First-principles data

| formula | symmetry | case | method | remark | result |
|---|---|---|---|---|---|
| an extra Zn atom in amorphous InGaZnO4 | - | charge +2, Fermi level at mid-gap, mean over cells' lowest sites | HSE06 on r²SCAN geometries | not checked against measurements; a learned potential made the glass | solution energy (against a free Zn atom) -4.23 eV |
| Al₃Sc | Pm3̄m | sulfur at an interstitial site, most stable site, S next to 5 Al, host Al displaced off the lattice sites, S taken from S2 gas | RPBE on rescaled r²SCAN geometries | not checked against measurements | solution energy (without zero-point energy) 1.62 eV; solution energy (with zero-point energy from r2SCAN) 1.64 eV |